Relaxed structures from a DFT study of Na on Al's site in InAl3As4 (P-43m)

They can include metastable forms and reference structures, such as a clean host or a free molecule. Learned potentials proposed many of the starting structures, and made any amorphous part.

A periodic cell (Al17As24In6Na, charge -2), relaxed in r2SCAN:
48
Lattice="-5.7807 -5.7807 5.7807 -5.7807 5.7807 5.7807 -5.7807 0 -11.5614" pbc="T T T"
As -7.292 -1.492 -10.042
Al -8.724 -0.048 -8.605
As -10.09 -1.564 -7.231
As -7.424 1.396 -7.218
Al -8.636 -2.961 -5.767
In -5.827 -0.009 -5.802
Al -8.709 2.819 -5.791
As -9.928 -4.376 -4.335
As -7.275 -1.518 -4.252
As -10.08 1.49 -4.246
Na -11.575 -2.862 -2.889
Al -5.79 -2.888 -2.87
Al -2.892 0.003 -2.89
Al -11.565 2.882 -2.89
Al -8.629 0.027 -2.845
As -7.286 -4.291 -1.503
As -4.281 -1.498 -1.495
As -13.047 1.491 -1.532
As -7.234 1.559 -1.51
As -10.05 4.284 -1.521
As -9.889 -1.417 -1.418
Al -8.63 -2.847 0.02
In -17.292 -0.005 0.018
In -11.514 -0.018 -0.032
In -5.793 0.007 0.01
Al -8.675 2.908 -0.014
As -13.036 -1.557 1.447
As -10.037 -4.295 1.474
As -10.068 1.538 1.509
As -4.279 1.491 1.507
As -7.28 4.287 1.495
As -7.269 -1.487 1.559
Al -11.533 -2.887 2.833
Al -14.403 -0.045 2.824
Al -5.817 -2.89 2.947
Al -8.673 0.042 2.892
Al -5.778 2.894 2.872
As -10.076 -1.492 4.221
As -7.311 -4.296 4.309
As -7.279 1.54 4.272
As -4.284 4.261 4.252
Al -8.716 -2.847 5.763
In -11.548 0.007 5.768
In -5.824 -0.016 5.804
Al -8.668 2.908 5.798
As -7.455 -1.407 7.189
As -10.11 1.558 7.294
Al -8.713 0.027 8.626

A periodic cell (Al17As24In6Na), relaxed in r2SCAN:
48
Lattice="-5.7807 -5.7807 5.7807 -5.7807 5.7807 5.7807 -5.7807 0 -11.5614" pbc="T T T"
As -7.298 -1.48 -10.037
As -10.081 -1.553 -7.239
As -7.517 1.409 -7.16
Al -8.567 -2.89 -5.814
In -5.779 0.032 -5.817
In -11.559 -5.735 -5.738
In -11.591 -0.043 -5.744
Al -8.77 2.9 -5.749
As -9.834 -4.351 -4.385
As -7.239 -1.501 -4.269
As -10.103 1.477 -4.234
Na -11.576 -2.871 -2.886
Al -8.595 0.042 -2.897
Al -2.89 -0.022 -2.891
Al -11.562 2.92 -2.893
As -13.019 1.477 -1.553
As -7.251 -4.29 -1.499
As -4.274 -1.512 -1.497
As -7.245 1.556 -1.523
As -10.043 4.296 -1.528
As -9.807 -1.413 -1.391
Al -8.575 -2.903 0.046
In -11.529 -0.039 -0.039
In -5.806 -0.008 -0.012
Al -8.673 2.899 -0.022
As -10.018 -4.293 1.482
As -13.044 -1.544 1.461
As -10.044 1.509 1.496
As -4.312 1.49 1.502
As -7.29 4.264 1.497
As -7.258 -1.495 1.557
Al -11.532 -2.903 2.832
Al -5.814 -2.899 2.945
Al -14.372 -0.027 2.878
Al -8.677 -0.001 2.89
Al -2.974 -0.034 2.905
Al -11.544 2.882 2.898
Al -5.801 2.882 2.889
As -10.092 -1.5 4.227
As -7.323 -4.293 4.295
As -7.301 1.503 4.284
As -4.325 4.287 4.272
Al -8.77 -2.908 5.732
In -11.542 -0.009 5.795
Al -8.669 2.902 5.799
As -7.543 -1.413 7.168
As -10.101 1.56 7.298
Al -8.753 0.048 8.67

A periodic cell (Al17As24In6Na, atomic moments summing to 1 μB), relaxed in r2SCAN with forces of up to 0.10 eV/Å left:
48
Lattice="-5.7807 -5.7807 5.7807 -5.7807 5.7807 5.7807 -5.7807 0 -11.5614" pbc="T T T"
As -7.301 -1.486 -10.035
As -10.089 -1.564 -7.239
As -7.504 1.399 -7.197
Al -8.586 -2.909 -5.804
In -5.772 0.027 -5.83
Al -8.754 2.875 -5.757
In -11.563 -5.735 -5.726
In -11.58 -0.035 -5.746
As -9.849 -4.357 -4.344
As -7.242 -1.501 -4.287
As -10.096 1.489 -4.241
Na -11.578 -2.851 -2.88
Al -2.89 -0.022 -2.891
Al -8.585 0.053 -2.92
Al -11.563 2.909 -2.892
As -7.254 -4.298 -1.509
As -4.273 -1.515 -1.501
As -13.029 1.49 -1.544
As -7.243 1.556 -1.522
As -10.037 4.289 -1.532
As -9.802 -1.39 -1.402
Al -8.582 -2.912 0.035
In -11.541 -0.03 -0.038
In -5.805 -0.01 -0.013
Al -8.673 2.901 -0.021
As -10.024 -4.295 1.48
As -13.033 -1.561 1.456
As -7.271 -1.489 1.55
As -10.053 1.514 1.489
As -4.311 1.482 1.508
As -7.286 4.264 1.502
Al -11.522 -2.9 2.839
Al -5.825 -2.897 2.938
Al -2.982 -0.054 2.908
Al -14.365 -0.05 2.867
Al -8.675 0.023 2.891
Al -11.55 2.886 2.891
Al -5.793 2.885 2.894
As -10.078 -1.492 4.23
As -7.32 -4.29 4.299
As -7.291 1.512 4.292
As -4.321 4.286 4.29
Al -8.763 -2.911 5.744
In -11.544 -0.008 5.791
Al -8.668 2.901 5.804
As -7.546 -1.386 7.177
As -10.104 1.558 7.301
Al -8.761 0.056 8.696

A periodic cell (Al17As24In6Na, charge +2), relaxed in r2SCAN with forces of up to 0.12 eV/Å left:
48
Lattice="-5.7807 -5.7807 5.7807 -5.7807 5.7807 5.7807 -5.7807 0 -11.5614" pbc="T T T"
As -7.442 1.514 -7.47
Al -8.638 2.982 -5.841
Al -8.739 -2.812 -5.744
In -5.902 -0.047 -5.737
As -10.264 -4.285 -4.461
As -10.041 1.613 -4.269
As -7.391 -1.454 -4.228
As -12.316 -2.87 -3.699
Al -3.01 0.03 -3.006
Al -5.829 -2.871 -2.91
Al -11.623 2.984 -2.926
Al -8.659 0.13 -2.829
Na -10.426 -3.974 -1.677
As -4.351 -1.453 -1.564
As -7.345 -4.234 -1.528
As -9.964 -1.36 -1.515
As -7.279 1.651 -1.535
As -10.111 4.342 -1.534
As -13.058 1.599 -1.446
In -5.86 0.048 -0.096
Al -8.591 -2.649 0.033
In -11.489 0.02 -0.033
Al -8.723 2.927 -0.016
As -10.105 -4.174 1.39
As -13.025 -1.453 1.462
As -1.574 -1.477 1.46
As -4.402 1.471 1.485
As -10.091 1.551 1.519
As -7.357 4.322 1.458
As -7.256 -1.372 1.563
Al -14.454 -0.009 2.803
Al -3.045 -0.04 2.812
Al -5.86 2.925 2.798
Al -5.884 -2.871 2.874
Al -11.473 -2.81 2.932
Al -8.724 0.037 2.924
As -7.355 -4.341 4.153
As -4.367 -1.543 4.284
As -7.374 1.596 4.273
As -9.896 -1.536 4.419
In -5.595 0.296 5.566
In -5.882 5.681 5.601
In -11.608 -0.041 5.699
Al -8.755 2.987 5.753
Al -8.485 -3.15 5.956
As -10.175 1.587 7.196
Al -9.01 0.426 8.935
As -10.025 -1.521 9.917

A periodic cell (Al17As24In6Na, charge +2, atomic moments summing to 1 μB), relaxed in r2SCAN:
48
Lattice="-5.7807 -5.7807 5.7807 -5.7807 5.7807 5.7807 -5.7807 0 -11.5614" pbc="T T T"
As -7.557 1.257 -7.052
Al -8.593 -2.861 -5.814
In -11.54 0.008 -5.794
In -5.667 -0.007 -5.787
Al -8.766 2.905 -5.723
As -9.834 -4.41 -4.4
As -7.243 -1.484 -4.298
As -10.103 1.489 -4.233
Al -2.88 -0.029 -2.885
Al -8.572 0.07 -2.94
Al -11.576 2.91 -2.886
Na -11.666 -2.851 -2.842
As -7.238 -4.286 -1.51
As -4.27 -1.518 -1.515
As -13.051 1.494 -1.53
As -7.233 1.537 -1.504
As -10.025 4.263 -1.539
As -9.765 -1.327 -1.333
Al -8.563 -2.94 0.045
In -11.58 -0.009 -0.022
In -5.774 -0.016 -0.015
In -0.052 0.023 0.031
Al -8.655 2.893 -0.026
As -10.009 -4.275 1.508
As -13.038 -1.545 1.468
As -7.259 -1.471 1.536
As -1.522 -1.506 1.521
As -10.038 1.512 1.479
As -4.301 1.501 1.514
As -7.286 4.266 1.502
Al -11.527 -2.897 2.858
Al -5.827 -2.909 2.915
Al -2.988 -0.073 2.866
Al -14.356 -0.049 2.91
Al -8.678 0.007 2.882
Al -11.54 2.885 2.881
Al -5.806 2.886 2.894
As -10.082 -1.486 4.227
As -7.316 -4.283 4.285
As -4.32 -1.562 4.302
As -7.316 1.511 4.285
As -4.303 4.283 4.288
Al -8.766 -2.923 5.723
In -11.544 -0.025 5.786
Al -8.681 2.899 5.796
As -7.571 -1.294 7.079
As -10.11 1.549 7.277
Al -8.772 0.074 8.699

A periodic cell (Al17As24In6Na, charge +4), relaxed in r2SCAN with forces of up to 0.12 eV/Å left:
48
Lattice="-5.7807 -5.7807 5.7807 -5.7807 5.7807 5.7807 -5.7807 0 -11.5614" pbc="T T T"
As -7.274 1.557 -7.344
Al -8.705 2.965 -5.861
Al -8.716 -2.807 -5.802
In -5.907 -0.13 -5.642
As -10.105 -4.252 -4.33
As -10.091 1.575 -4.298
As -7.408 -1.534 -4.201
As -11.687 -2.668 -3.117
Al -2.947 0.025 -2.955
Al -5.847 2.9 -2.953
Al -5.798 -2.877 -2.891
Al -8.718 0.07 -2.921
Al -11.613 2.987 -2.946
Na -10.205 -4.302 -1.458
As -7.305 -4.249 -1.52
As -10.105 -1.453 -1.534
As -4.324 -1.442 -1.547
As -13.081 1.594 -1.512
As -7.345 1.553 -1.544
As -10.112 4.329 -1.543
In -5.808 0.076 -0.068
Al -8.74 2.92 -0.058
In -11.623 0.045 -0.031
In -0.102 0.03 -0.029
Al -8.576 -2.787 0.073
As -13.082 -1.509 1.406
As -10.123 1.55 1.442
As -10.099 -4.234 1.46
As -1.564 -1.472 1.453
As -7.293 -1.353 1.505
As -4.311 1.601 1.495
As -7.381 4.295 1.456
Al -5.842 -2.788 2.828
Al -14.372 -0.062 2.81
Al -8.756 0.072 2.828
Al -2.892 0.069 2.787
Al -5.886 2.966 2.827
As -7.292 -4.242 4.186
As -4.282 -1.459 4.213
As -10.163 -1.419 4.183
As -7.411 1.571 4.237
Al -9.021 -3.12 5.409
In -5.623 0.279 5.506
Al -8.742 2.983 5.743
In -11.652 -0.013 5.778
As -10.167 1.593 7.192
Al -9.047 0.399 8.928
As -10.119 -1.464 9.998

A periodic cell (Al17As24In6Na, charge -1, atomic moments summing to 0.5 μB), relaxed in r2SCAN with forces of up to 0.10 eV/Å left:
48
Lattice="-5.7807 -5.7807 5.7807 -5.7807 5.7807 5.7807 -5.7807 0 -11.5614" pbc="T T T"
In -5.785 0.002 -11.553
As -7.305 -1.486 -10.032
As -10.096 -1.55 -7.233
As -7.431 1.44 -7.23
Al -8.581 -2.904 -5.817
In -5.818 0.021 -5.811
Al -8.734 2.84 -5.781
As -9.818 -4.427 -4.425
As -7.254 -1.513 -4.262
As -10.091 1.479 -4.25
Na -11.499 -2.916 -2.947
Al -8.612 0.035 -2.884
Al -2.893 -0.015 -2.893
Al -11.555 2.899 -2.904
As -13.03 1.482 -1.561
As -7.271 -4.293 -1.503
As -4.282 -1.509 -1.498
As -7.244 1.558 -1.524
As -10.055 4.293 -1.521
As -9.848 -1.427 -1.418
Al -8.599 -2.879 0.035
In -11.533 -0.036 -0.044
In -5.799 0.005 -0.004
Al -8.678 2.901 -0.023
As -13.039 -1.569 1.446
As -10.024 -4.3 1.472
As -10.061 1.516 1.491
As -4.284 1.491 1.501
As -7.288 4.271 1.492
As -7.262 -1.491 1.556
Al -11.525 -2.9 2.829
Al -5.814 -2.897 2.945
Al -14.368 -0.063 2.867
Al -8.674 0.025 2.887
Al -2.956 -0.031 2.947
Al -11.556 2.879 2.9
Al -5.785 2.886 2.871
As -10.084 -1.494 4.218
As -7.329 -4.286 4.298
As -7.288 1.529 4.269
As -4.295 4.269 4.255
Al -8.74 -2.857 5.753
In -11.547 -0.006 5.781
In -5.841 -0.025 5.812
Al -8.669 2.902 5.795
As -7.463 -1.446 7.213
As -10.107 1.557 7.293
Al -8.726 0.029 8.631

A periodic cell (Al17As24In6Na, charge +1, atomic moments summing to 0.5 μB), relaxed in r2SCAN:
48
Lattice="-5.7807 -5.7807 5.7807 -5.7807 5.7807 5.7807 -5.7807 0 -11.5614" pbc="T T T"
As -7.466 1.428 -7.223
Al -8.565 -2.852 -5.849
In -5.765 0.041 -5.841
Al -8.742 2.877 -5.774
As -9.741 -4.51 -4.516
As -7.234 -1.487 -4.303
As -10.094 1.489 -4.264
Na -11.439 -2.914 -2.96
Al -8.581 0.064 -2.951
Al -2.896 -0.027 -2.898
Al -11.556 2.908 -2.906
As -13.033 1.484 -1.557
As -7.238 -4.293 -1.509
As -4.278 -1.515 -1.51
As -7.248 1.539 -1.517
As -10.046 4.284 -1.533
As -9.767 -1.328 -1.337
Al -8.575 -2.94 0.046
In -11.569 -0.014 -0.026
In -5.796 -0.015 -0.016
In -0.081 0.004 0.008
Al -8.669 2.899 -0.028
As -10.031 -4.294 1.482
As -13.031 -1.567 1.451
As -7.268 -1.488 1.537
As -1.537 -1.502 1.534
As -10.043 1.507 1.479
As -4.326 1.492 1.505
As -7.289 4.269 1.495
Al -11.521 -2.906 2.851
Al -5.815 -2.904 2.919
Al -14.333 -0.078 2.908
Al -8.675 0.009 2.886
Al -2.977 -0.026 2.896
Al -11.544 2.886 2.876
Al -5.811 2.884 2.893
As -10.072 -1.501 4.232
As -7.333 -4.275 4.277
As -4.315 -1.543 4.301
As -7.304 1.503 4.293
As -4.316 4.286 4.285
Al -8.761 -2.914 5.753
In -11.536 -0.025 5.788
In -5.804 -0.029 5.8
Al -8.683 2.897 5.793
As -7.511 -1.406 7.185
As -10.1 1.542 7.289
Al -8.755 0.044 8.68

A periodic cell (Al17As24In6Na, charge +1, atomic moments summing to 1.5 μB), relaxed in r2SCAN:
48
Lattice="-5.7807 -5.7807 5.7807 -5.7807 5.7807 5.7807 -5.7807 0 -11.5614" pbc="T T T"
As -7.53 1.284 -7.082
Al -8.601 -2.879 -5.804
In -11.551 0.011 -5.784
In -5.696 -0.014 -5.779
Al -8.751 2.906 -5.735
As -9.856 -4.43 -4.412
As -7.254 -1.491 -4.282
As -10.083 1.493 -4.24
Na -11.62 -2.899 -2.878
Al -2.885 -0.016 -2.888
Al -8.596 0.051 -2.906
Al -11.568 2.899 -2.887
As -7.253 -4.28 -1.509
As -4.271 -1.507 -1.505
As -13.046 1.497 -1.526
As -7.238 1.543 -1.508
As -10.029 4.266 -1.53
As -9.837 -1.375 -1.381
Al -8.592 -2.907 0.031
In -11.553 -0.001 -0.016
In -5.788 -0.012 -0.011
In -0.043 0.002 0.009
Al -8.659 2.894 -0.014
As -10.017 -4.274 1.501
As -13.03 -1.54 1.469
As -7.267 -1.479 1.538
As -1.519 -1.506 1.519
As -10.047 1.52 1.492
As -4.306 1.501 1.509
As -7.286 4.275 1.501
Al -11.529 -2.893 2.86
Al -5.819 -2.894 2.916
Al -2.98 -0.062 2.868
Al -14.369 -0.047 2.899
Al -8.672 0.022 2.884
Al -11.541 2.89 2.892
Al -5.803 2.891 2.888
As -10.074 -1.481 4.234
As -7.312 -4.279 4.287
As -4.31 -1.552 4.311
As -7.302 1.519 4.286
As -4.301 4.28 4.278
Al -8.752 -2.913 5.738
In -11.551 -0.012 5.783
Al -8.68 2.898 5.796
As -7.533 -1.326 7.116
As -10.105 1.546 7.284
Al -8.752 0.063 8.696

A periodic cell (Al17As24In6Na, charge +3, atomic moments summing to 0.4 μB), relaxed in r2SCAN with forces of up to 0.10 eV/Å left:
48
Lattice="-5.7807 -5.7807 5.7807 -5.7807 5.7807 5.7807 -5.7807 0 -11.5614" pbc="T T T"
As -7.292 1.555 -7.346
Al -8.727 -2.791 -5.852
Al -8.751 2.919 -5.865
In -5.924 -0.12 -5.663
As -10.089 -4.242 -4.359
As -10.161 1.516 -4.365
As -7.419 -1.528 -4.21
As -11.668 -2.624 -3.159
Al -2.941 0.04 -2.961
Al -8.728 0.123 -2.951
Al -11.585 2.97 -2.976
Al -5.794 -2.864 -2.905
As -4.314 -1.436 -1.557
As -7.332 1.569 -1.551
As -10.108 4.34 -1.555
Na -10.217 -4.271 -1.485
As -7.297 -4.249 -1.528
As -10.076 -1.418 -1.547
As -13.067 1.601 -1.529
In -5.783 0.098 -0.073
Al -8.729 2.938 -0.061
In -11.63 0.039 -0.036
In -0.114 0.032 -0.029
Al -8.561 -2.769 0.062
As -10.093 -4.227 1.44
As -13.1 -1.527 1.389
As -10.119 1.555 1.432
As -1.58 -1.468 1.466
As -7.276 -1.339 1.505
As -4.282 1.622 1.477
As -7.361 4.281 1.48
Al -11.61 -2.87 2.823
Al -5.8 -2.774 2.841
Al -14.369 -0.054 2.793
Al -8.727 0.116 2.846
Al -2.93 0.068 2.82
Al -5.854 2.931 2.863
As -7.284 -4.227 4.175
As -10.149 -1.401 4.172
As -4.338 -1.405 4.259
As -7.334 1.526 4.283
Al -8.923 -3.016 5.454
Al -8.71 2.965 5.707
In -11.648 -0.016 5.782
In -5.987 -0.111 5.864
As -10.155 1.603 7.176
Al -8.999 0.378 8.874
As -10.111 -1.448 10.001

A periodic cell (Al17As24In6Na, charge +1, atomic moments summing to 1.5 μB), relaxed in r2SCAN:
48
Lattice="-5.7807 -5.7807 5.7807 -5.7807 5.7807 5.7807 -5.7807 0 -11.5614" pbc="T T T"
As -7.542 1.259 -7.084
Al -8.579 -2.896 -5.838
In -5.705 -0.043 -5.773
In -11.582 -0.055 -5.735
Al -8.742 2.884 -5.731
As -9.767 -4.557 -4.515
As -7.25 -1.532 -4.275
As -13.08 4.242 -4.252
As -10.075 1.464 -4.248
Al -8.581 0.035 -2.913
Al -2.879 -0.049 -2.886
Al -11.546 2.873 -2.891
Na -11.434 -3.107 -2.8
As -7.243 -4.314 -1.504
As -4.263 -1.54 -1.5
As -13.027 1.466 -1.543
As -7.223 1.514 -1.501
As -10.02 4.243 -1.524
As -9.811 -1.364 -1.351
Al -8.579 -2.936 0.039
In -11.549 -0.01 -0.007
In -5.773 -0.041 -0.003
Al -8.643 2.869 -0.007
As -10.01 -4.308 1.501
As -12.993 -1.585 1.471
As -7.253 -1.511 1.545
As -10.025 1.49 1.501
As -4.297 1.473 1.509
As -7.27 4.243 1.514
Al -11.494 -2.925 2.882
Al -5.798 -2.94 2.915
Al -14.33 -0.104 2.906
Al -2.99 -0.095 2.872
Al -8.651 -0.009 2.903
Al -5.788 2.848 2.902
Al -11.528 2.854 2.897
As -7.318 -4.299 4.283
As -4.319 -1.575 4.318
As -10.039 -1.516 4.26
As -7.28 1.48 4.306
As -4.285 4.253 4.278
Al -8.702 -2.918 5.788
In -11.535 -0.047 5.79
Al -8.674 2.857 5.8
In -5.854 5.731 5.761
As -7.395 -1.492 7.26
As -10.078 1.495 7.295
Al -8.701 -0.008 8.67

A periodic cell (Al17As24In6Na, atomic moments summing to 1 μB), relaxed in r2SCAN:
48
Lattice="-5.7807 -5.7807 5.7807 -5.7807 5.7807 5.7807 -5.7807 0 -11.5614" pbc="T T T"
As -7.619 1.306 -7.044
Al -8.588 -2.836 -5.816
In -5.737 0.032 -5.762
In -11.657 -0.029 -5.677
Al -8.795 2.946 -5.701
As -9.771 -4.466 -4.467
As -7.272 -1.457 -4.253
As -10.119 1.509 -4.219
Na -11.575 -3.167 -2.86
Al -5.777 -2.873 -2.883
Al -2.91 0.022 -2.867
Al -8.649 0.059 -2.85
Al -11.585 2.928 -2.869
As -7.261 -4.251 -1.475
As -9.918 -1.472 -1.484
As -4.297 -1.475 -1.486
As -13.049 1.509 -1.521
As -7.27 1.571 -1.5
As -10.049 4.313 -1.514
In -11.51 -0.024 -0.066
Al -8.621 -2.83 0.026
In -5.824 0.021 0.007
In -0.078 0.036 0.017
Al -8.68 2.925 0.012
As -10.03 -4.234 1.507
As -13.021 -1.518 1.466
As -10.072 1.529 1.495
As -4.341 1.532 1.52
As -7.306 4.308 1.528
As -7.29 -1.457 1.563
As -1.552 -1.464 1.551
Al -11.544 -2.871 2.882
Al -5.841 -2.872 2.94
Al -14.335 -0.036 2.918
Al -3.049 -0.039 2.9
Al -8.693 0.051 2.913
Al -5.832 2.906 2.927
As -7.355 -4.229 4.319
As -10.09 -1.463 4.26
As -7.312 1.527 4.33
As -4.361 -1.52 4.355
Al -8.759 -2.825 5.804
In -11.557 0.018 5.812
Al -8.704 2.924 5.811
As -7.454 -1.48 7.318
As -10.113 1.571 7.323
Al -8.733 0.055 8.668
As -10.109 -1.463 10.073

A periodic cell (Al17As24In6Na, charge -1, atomic moments summing to 0.5 μB), relaxed in r2SCAN:
48
Lattice="-5.7807 -5.7807 5.7807 -5.7807 5.7807 5.7807 -5.7807 0 -11.5614" pbc="T T T"
As -10.092 -1.571 -7.24
As -7.513 1.338 -7.138
Al -8.631 -2.947 -5.779
In -5.78 -0.02 -5.804
Al -8.761 2.862 -5.766
In -11.535 -5.751 -5.738
As -9.942 -4.324 -4.311
As -7.261 -1.523 -4.269
As -10.106 1.471 -4.244
Al -8.607 0.035 -2.891
Al -2.893 -0.014 -2.893
Al -11.581 2.883 -2.888
Na -11.599 -2.851 -2.735
As -7.268 -4.304 -1.504
As -4.277 -1.511 -1.5
As -13.058 1.476 -1.538
As -7.236 1.55 -1.523
As -10.046 4.273 -1.538
As -9.814 -1.375 -1.359
Al -8.591 -2.894 0.038
In -11.543 -0.014 -0.026
In -5.799 -0.009 -0.005
Al -8.671 2.897 -0.024
As -13.054 -1.549 1.449
As -10.036 -4.296 1.477
As -1.518 -1.497 1.514
As -10.056 1.521 1.5
As -4.302 1.487 1.5
As -7.286 4.27 1.495
As -7.258 -1.499 1.559
Al -11.537 -2.886 2.831
Al -14.409 -0.027 2.835
Al -5.814 -2.913 2.943
Al -2.972 -0.061 2.91
Al -8.674 0.015 2.888
Al -11.559 2.882 2.907
Al -5.793 2.882 2.889
As -10.075 -1.506 4.223
As -7.32 -4.303 4.301
As -7.289 1.507 4.281
As -4.314 4.281 4.267
Al -8.73 -2.878 5.753
In -5.832 -0.056 5.812
In -11.544 -0.016 5.776
Al -8.672 2.892 5.793
As -7.462 -1.46 7.209
As -10.104 1.54 7.29
Al -8.726 0.011 8.627

A periodic cell (Al17As24In6Na, charge +2, atomic moments summing to 0.9 μB), relaxed in r2SCAN with forces of up to 0.11 eV/Å left:
48
Lattice="-5.7807 -5.7807 5.7807 -5.7807 5.7807 5.7807 -5.7807 0 -11.5614" pbc="T T T"
As -7.368 1.539 -7.333
Al -8.709 -2.833 -5.893
Al -8.763 2.912 -5.881
In -5.99 -0.083 -5.697
In -11.621 -0.149 -5.541
As -10.092 -4.209 -4.408
As -10.11 1.582 -4.301
As -7.418 -1.545 -4.221
As -11.557 -2.287 -3.406
Al -2.968 0.035 -2.961
Al -5.808 -2.868 -2.894
Al -8.665 0.155 -2.942
Al -11.593 2.983 -2.936
Na -10.367 -4.158 -1.598
As -10.062 -1.33 -1.577
As -13.076 1.573 -1.571
As -7.331 -4.253 -1.524
As -4.314 -1.461 -1.539
As -7.299 1.602 -1.533
As -10.116 4.372 -1.533
In -5.802 0.069 -0.059
Al -8.614 -2.775 0.032
In -0.1 0.027 -0.035
In -11.628 0.081 -0.033
Al -8.732 2.959 -0.045
As -10.123 -4.231 1.42
As -13.114 -1.501 1.381
As -1.581 -1.464 1.475
As -7.297 -1.386 1.5
As -10.096 1.556 1.465
As -4.321 1.58 1.512
As -7.354 4.272 1.513
Al -11.613 -2.839 2.807
Al -14.412 -0.026 2.781
Al -5.808 -2.827 2.852
Al -2.944 0.041 2.862
Al -8.698 0.095 2.877
Al -5.858 2.905 2.931
As -7.325 -4.237 4.2
As -10.163 -1.394 4.187
As -4.359 -1.443 4.26
As -7.297 1.445 4.379
Al -9.015 -3.072 5.462
Al -8.716 2.926 5.742
In -11.655 0.01 5.808
As -10.125 1.558 7.227
Al -8.746 0.119 8.648
As -10.105 -1.434 9.996

A periodic cell (Al17As24In6Na, charge +1, atomic moments summing to 1.5 μB), relaxed in r2SCAN:
48
Lattice="-5.7807 -5.7807 5.7807 -5.7807 5.7807 5.7807 -5.7807 0 -11.5614" pbc="T T T"
As -7.482 1.402 -7.192
Al -8.589 -2.864 -5.842
In -5.763 0.024 -5.806
Al -8.75 2.9 -5.76
In -11.608 -0.036 -5.726
As -9.773 -4.548 -4.534
As -7.266 -1.492 -4.281
As -10.09 1.495 -4.261
Na -11.324 -2.951 -2.855
Al -5.769 -2.88 -2.878
Al -2.904 -0.014 -2.882
Al -8.589 0.084 -2.924
Al -11.557 2.905 -2.898
As -7.268 -4.278 -1.503
As -4.284 -1.503 -1.49
As -13.041 1.495 -1.549
As -7.245 1.557 -1.494
As -10.054 4.28 -1.515
As -9.765 -1.267 -1.272
In -11.591 0.031 0.02
In -5.802 -0.008 0.003
In -0.115 -0.018 -0.007
Al -8.675 2.907 -0.003
Al -8.581 -2.917 0.072
As -10.042 -4.283 1.5
As -13.028 -1.562 1.475
As -1.55 -1.507 1.542
As -10.047 1.527 1.515
As -4.332 1.504 1.514
As -7.3 4.274 1.52
As -7.265 -1.477 1.565
Al -11.515 -2.89 2.88
Al -5.807 -2.901 2.935
Al -14.356 -0.079 2.915
Al -8.675 0.022 2.914
Al -2.993 -0.03 2.887
Al -5.817 2.88 2.909
As -7.344 -4.26 4.289
As -10.07 -1.484 4.265
As -4.322 -1.529 4.323
As -7.306 1.508 4.319
As -4.323 4.288 4.29
Al -8.742 -2.892 5.789
In -11.562 -0.014 5.8
Al -8.699 2.891 5.809
As -7.444 -1.469 7.272
As -10.104 1.528 7.304
Al -8.739 0.025 8.683

A periodic cell (Al35As48In12Na, charge -2), relaxed in r2SCAN:
96
Lattice="5.7807 11.5614 5.7807 5.7807 5.7807 -11.5614 -5.7807 11.5614 -5.7807" pbc="T T T"
Al 0.002 14.463 -14.449
As 4.253 13.078 -13.075
As 1.498 15.864 -13.072
Al 2.865 8.708 -11.567
In 0.013 11.571 -11.572
Al 2.874 14.462 -11.578
In -0.066 17.373 -11.593
Al 2.918 20.274 -11.552
In 5.769 23.134 -11.56
In 5.721 11.542 -11.541
As 4.128 10.125 -10.127
As 1.485 13.108 -10.067
As 4.285 15.826 -10.066
As 1.511 18.844 -10.079
As -1.514 15.833 -10.044
As 7.295 18.831 -10.04
As 4.304 21.616 -10.03
Al 0.015 8.661 -8.672
Na 5.782 8.666 -8.671
Al -2.865 11.547 -8.675
Al 2.852 11.565 -8.721
Al 5.784 14.426 -8.674
Al -0.002 14.464 -8.696
Al 2.885 17.332 -8.691
Al 0 20.221 -8.692
Al 5.784 20.23 -8.673
Al 2.894 23.121 -8.672
Al 8.664 23.116 -8.67
As 1.51 10.045 -7.281
As 4.269 13.041 -7.3
As -1.463 13.066 -7.335
As 1.511 15.829 -7.294
As 7.284 15.822 -7.281
As 4.275 18.834 -7.304
As 10.048 18.843 -7.269
As 1.502 21.613 -7.291
As 7.261 21.608 -7.313
As 4.265 24.639 -7.285
As 4.1 7.208 -7.228
As 7.441 10.133 -7.216
Al 2.88 2.885 -5.764
In 0.004 5.782 -5.764
Al 2.85 8.605 -5.757
Al -2.878 8.663 -5.787
In -0.004 11.55 -5.795
In 5.837 11.542 -5.805
In -5.724 11.583 -5.758
Al -2.852 14.387 -5.795
Al 2.896 14.426 -5.794
Al 8.689 14.459 -5.761
In 0.003 17.33 -5.783
In 5.785 17.339 -5.775
Al 2.901 20.222 -5.795
As -1.461 10.01 -4.284
As 4.279 10.042 -4.306
As -4.116 12.984 -4.344
As 1.509 13.053 -4.274
As 7.286 13.081 -4.256
As -1.499 15.832 -4.282
As 4.272 15.818 -4.283
As 10.062 15.859 -4.268
As 1.523 18.839 -4.286
As 7.29 18.833 -4.274
As 4.292 21.606 -4.297
As 1.483 7.263 -4.211
Al 0 2.879 -2.867
Al 2.875 5.745 -2.867
Al -0.009 8.643 -2.871
Al -2.854 11.527 -2.941
Al 2.888 11.519 -2.905
Al -0.003 14.441 -2.892
Al 5.757 14.422 -2.88
Al 2.891 17.321 -2.892
Al 0.044 20.243 -2.897
Al 8.624 17.298 -2.838
Al -2.843 17.353 -2.842
As 1.499 4.255 -1.467
As 4.274 7.279 -1.513
As 1.502 10.035 -1.497
As 4.24 13.046 -1.514
As -1.511 13.062 -1.511
As 1.498 15.832 -1.495
As 7.227 15.784 -1.486
As 4.276 18.832 -1.517
As -1.465 18.903 -1.513
As 1.527 21.613 -1.52
Al 2.888 8.649 0.011
In 0 11.567 -0.008
In 5.779 11.563 -0.007
Al 2.884 14.44 0.01
As 1.515 7.258 1.512
As 4.29 10.045 1.501
As 7.284 13.049 1.519
As 4.274 15.825 1.511
As 1.509 18.852 1.503
Al 2.908 11.544 2.907
